Calculated properties

LiNi2Si (Fm-3m, No. 225)
functional: r²SCAN+rVV10
electronic DOS in a window of about ±0.2 eV centered on the Fermi energy: 0.562 states/eV per atom
mean Fermi speed: 5.214 10⁵ m/s

YGa2Si2 (C2/m, No. 12)
functional: HSE03
electronic DOS in a window of about ±0.2 eV centered on the Fermi energy: 0.392 states/eV per atom

PdAgO2 (Pmmm)
functional: HSE06 hybrid DFT
electronic DOS in a window of about ±0.2 eV centered on the Fermi energy: 0.212 states/eV per atom
mean Fermi speed: 4.933 10⁵ m/s

ZnPdP (F-43m)
functional: HSE06 hybrid DFT
electronic DOS in a window of about ±0.2 eV centered on the Fermi energy: 0.363 states/eV per atom
mean Fermi speed: 8.639 10⁵ m/s

NiGe (P213, No. 198), same cell size and shape as NiSi
functional: r2SCAN meta-GGA
electronic DOS in a window of about ±0.2 eV centered on the Fermi energy: 0.318 states/eV per atom

MgAuZn (Pm, No. 6), same cell size and shape as MgRhZn
functional: HISS
electronic DOS in a window of about ±0.2 eV centered on the Fermi energy: 0.184 states/eV per atom

MgTi2Pd3 (P4/mmm, No. 123)
functional: LDA+SOC
electronic DOS in a window of about ±0.2 eV centered on the Fermi energy: 1.073 states/eV per atom

Zr2Ti2SnSb (I4mm, No. 107), same cell size and shape as Zr2Ti2BiSb
functional: WC
electronic DOS in a window of about ±0.2 eV centered on the Fermi energy: 0.887 states/eV per atom